DFT results

intermetallic Fe7Ni2, film, in (0001) orientation,, thickness ≈ 7 Å, indexed as {111} in the underlying cubic cell
functional: HSE
density of states within about 0.2 eV of the Fermi energy: 0.223 states/eV per atom
electron spin polarization in an energy window around E_F: 16.54 %
max. atomic spin moment m_s: 3.212 μB

Ta2NbP, (010) film, about 14 Å thick (on the ordered crystal's own axes)
functional: r²SCAN
density of states within about 0.2 eV of the Fermi energy: 0.630 states/eV per atom

TiNb3C3 (R3m), (11-20) surface, 6.2 Å film
functional: GGA-PBEsol
vacuum work function: 3.64 eV

indium niobate (P2/c, monoclinic), Ru substituting for In (RuIn), 1 out of 4
functional: PBEsol+DMFT
largest long-lived d-shell local moment in the paramagnetic state: 0.928 μB
largest instantaneous d-shell magnetic moment: 1.381 μB

TaNb3Co8 (Imm2)
functional: r²SCAN
density of states within about 0.4 eV of the Fermi energy: 1.159 states/eV per atom
electron spin polarization in an energy window around E_F: -18.64 %
max. atomic spin moment m_s: 1.794 μB

TcRb2Br2I4(001) surface (C2/m, monoclinic), slab thickness = 6.3 Å
functional: r²SCAN+SOC
density of states within about 0.2 eV of the Fermi energy: 1.268 states/eV per atom

Cs2PtHgBr6 (cesium platinum mercury bromide) (I4/mmm, tetragonal), (100) surface plane, slab thickness = 15.6 Å
functional: SCAN+rVV10
remark: doubtful: it includes the strain energy of another functional's geometry
surface energy per unit area: 0.23 J/m2

Ba3ScNb2O9 (barium scandium niobium oxide) (P-3m1, trigonal), neutral Ba vacancy (VBa) (site 2 of 2), relative to the pure elements, supercell of 45 atoms
functional: PET-OMat-S (machine-learned potential)
ΔE_f: 2.69 eV